Simulation summary

HSE06 gives Se1 Te2 Ti3 in No. 155 an atomic volume of 19.3 Å3/atom. rev-vdW-DF2 predicts that Mo3 Nb1 Se7 Te1 in No. 156 (+1% (0001) biaxial strain) has an energy difference ΔE with respect to the unstrained lattice of 2.408 meV atom⁻¹ and a mean in-plane stress (negative in compression) of 1.909 GPa. PET-OMat-S (machine-learned potential) predicts that Ge5 S3 Sn1 Te3 in No. 8 has a G_Hill of 13.93 GPa, a Young's modulus E in the Hill approximation of 35.78 GPa, a Poisson's ratio (Voigt–Reuss–Hill average) of 0.284, a longitudinal wave velocity of the polycrystalline aggregate of 3.026 km/s, a S-wave velocity of the polycrystalline material of 1.661 km/s and a θD from elastic constants of 185.3 K. WC predicts that C3 Mo1 Ta1 Ti2 in No. 2 (ordered, space group P-1, 60% unlike pairs) has a density of electronic states g(E) within roughly 0.4 eV on either side of the Fermi level of 0.420 states/eV per atom. HSE06 gives F6 Rb1 Ta1 in No. 166 an a of 5.705 Å, a unit-cell parameter c of 16.03 Å, a density ρ of 4.193 g/cm^3 and an average nearest-neighbour interatomic distance of 2.074 Å. r²SCAN predicts that B2 TiIr (P = 4 GPa) has a density of electronic states g(E) within roughly 0.2 eV on either side of the Fermi level of 1.675 states/eV per atom. r²SCAN gives ordered Sb2S1.5SeTe0.5 in No. 156 (+1.5% strain along [1-100], no Poisson relaxation) a calculated band-gap energy of 0.45 eV. LAK predicts that ordered GaAs0.5Sb0.5 in No. 160 (remark: doubtful: it includes the strain energy of another functional's geometry) has a ΔHf of -0.33 eV per atom.